formula; symmetry; case; functional; remark; result
Si(100)-(2×1):H with one H per dimer atom; -; reaction Si-H* + HfCl4 → Si-Cl* + HfHCl3, surface cell area 1.18 nm², p = 10 Pa; transition-state theory on HSE06-D3(BJ)//r2SCAN+rVV10; r2SCAN+rVV10 missed its lab check on sticking probabilities; "Arrhenius activation energy at 250 °C, relative to the adsorbed state 1.13 eV; log10(k/s⁻¹) from the adsorbed state at 250 °C 1.1; log10 kr (reverse reaction, kr in s⁻¹) at 250 °C 10.1; log10 of the reactive sticking coefficient at 250 °C -9.8"
3C polytype of SiC (F-43m) with antimony substituting for 6.25% of the carbon at a dopant density of 3.0×10²¹ cm⁻³; -; neutral dopants on a regular lattice, r2SCAN cell of the dopant-free crystal, SOC off; DFT-r2SCAN; not checked against measurements; "mean energy of the Sb p level in the valence band (above the valence band edge) -0.60 eV; bottom of the Sb p level in the valence band (above the valence band edge) -1.14 eV; top of the Sb p level in the valence band (above the valence band edge) -0.09 eV; filling of the Sb p level in the valence band 100 %; share on Sb of the Sb p level in the valence band 35 %"
amorphous indium gallium oxide with an atomic In:Ga ratio of 1:5; -; "O atom (bonded to 1 In and 2 Ga; 2.56 Å from the defect) at an O vacancy holding two H (charge 0; as two H on metals; the missing O was bonded to 1 In and 3 Ga; nearest metals Ga at 2.1 Å, Ga at 2.1 Å, In at 2.3 Å, Ga at 2.8 Å and In at 3.5 Å)"; DFT-r2SCAN; "such values missed their lab check; a learned potential made the glass"; "¹⁷O quadrupolar coupling constant C_Q 5.34 MHz; quadrupolar asymmetry parameter ηQ 0.11"
O vacancy near the monoclinic-HfO2(001)/amorphous-SiO2 interface; -; 0.7 Å from interface 1 on the m-HfO2 side, 2-fold Hf-coordinated site; DFT-r2SCAN; "one site in one model; shallow levels aren't counted"; "stable charge q for EF at the VBM of monoclinic HfO2 2 e; q_stable (EF at CBM of m-HfO2) 0.00 e"
monoclinic ZrO2; P21/c; Cl on O's site, charge +2, spin 1/2, on the O site with 3 Zr at a mean 2.09 Å, about C1 symmetry, nucleus: O with 3 Zr at 2.05 to 2.18 Å, 2.62 Å from the atom with the most spin; DFT-HSE06; this charge is never the stable one; "¹⁷O principal hyperfine coupling constant (smallest in magnitude) -1.07 MHz; ¹⁷O A-tensor eigenvalue of intermediate magnitude -1.48 MHz; largest-magnitude principal value of the ¹⁷O hyperfine tensor -32.1 MHz; core-polarization contribution to the ¹⁷O isotropic hyperfine coupling constant 8.65 MHz"
Fe-doped m-HfO2 (P21/c), 6.25 cat% Fe, with 1.56% compensating O vacancies; -; σ = 0, single SQS configuration, Hf30Fe2O63; r2SCAN+rVV10; not checked against measurements; "polycrystalline bulk modulus in the Hill approximation 194 GPa; Hill shear modulus, GH 98 GPa"
amorphous Si3N4 surface with 4.3 NH2 and 4.3 NH groups per nm², as against an amorphous SiO2 surface with 4.1 OH groups per nm²; -; "initial uptake of tricarbonyl(trimethylenemethane)ruthenium after the inhibitor trimethoxy(propyl)silane (100 Pa; a layer with a one-molecule gap in each cell wherever it stays), partial pressure of the precursor: 10 Pa"; transition-state theory on HSE06-D3(BJ)//r2SCAN+rVV10 (no better than guessing on published processes); "r2SCAN+rVV10 missed its lab check on sticking probabilities; first steps on ideal surfaces, not a film's selectivity; one patch of a glass that a learned potential made; the limits are for a further step that takes 1 s or no time; the reference surface relaxed to a lower form; the slab has a lower form; this approach missed its lab check on selectivity"; "lower-bound log₁₀ uptake-rate ratio, Si3N4/SiO2, at 150 °C -5.6; lower-bound log₁₀ uptake-rate ratio, Si3N4/SiO2, at 250 °C -6.3; lower-bound log₁₀ uptake-rate ratio, Si3N4/SiO2, at 350 °C -5.0; upper-bound log10 uptake-rate ratio Si3N4/SiO2 at 150 °C -2.3; upper-bound log10 uptake-rate ratio Si3N4/SiO2 at 250 °C 0.5; upper-bound log10 uptake-rate ratio Si3N4/SiO2 at 350 °C 2.7"
pristine Mo(110); -; Al atom (bonded to 4 Mo of the surface) of the adsorbed product of the step AlMe* → Al* + Me* (earlier: AlMe3 monomer dissociates at its bond to Me, then the fragment gives Me to the face), adsorption density 0.89 nm⁻²; r2SCAN+rVV10; the product may have lower forms; "smallest r(Al–Mo) to a substrate atom 2.55 Å; distance from Al to the farthest surface Mo atom bonded to it 2.92 Å; height above the topmost non-hydrogen atom of the adsorbate-free surface 1.9 Å"
gas-phase dissociative electron attachment e⁻ + PhCOOH → C7H5O2⁻ (SMILES [O]C(=O)c1ccccc1) + H; -; parent molecule: benzoic acid; CCSD(T)//ωB97X-D3(BJ); not checked against measurements; thermochemical threshold Eth(0 K) 1.07 eV
first transition state in the aqueous cleavage of the Zn-O bond of Zn(OH)(H2O)2-OZn(OH)(H2O)2 (a cluster model of an oxide of In, Ga, Zn or Sn, such as IGZO or ITO) by HBr; -; "3 further explicit waters, etchant at 1 mol/L, its parts already together, a path on which the metal first binds the new group; at this point: Zn-Br forms and Zn-O breaks"; ωB97M-V/SMD//B3LYP-D4; -; "Wiberg index of the scissile Zn–O bond to the leaving group 0.18; central Zn atomic charge (IAO) 1.53 e; leaving O atom charge (IAO) -1.09 e; Wiberg index for the partially formed Zn-Br bond 0.07"
tetragonal (P42/nmc) ZrO2 with Ca on 6.25% of the cation sites and compensating vacancies on 3.12% of the O sites; -; clamped to the polar phase's (001) plane at -2% biaxial strain, in its own lowest orientation, one quasi-random Zr30Ca2O62 cell; r2SCAN+rVV10; -; "mean Bader net atomic charge on calcium 1.59 e; mean Bader net atomic charge on zirconium 2.69 e; mean Bader net atomic charge on oxygen -1.35 e"
initially bare Al(100), after adsorbing 18.9 O per nm²; -; reaction O(g) → O(surface), 1.27 nm² cell; r2SCAN+rVV10; "this method missed its lab check; a rebuilt layer, which a real surface needn't reach"; average reaction energy from zero to this coverage -7.99 eV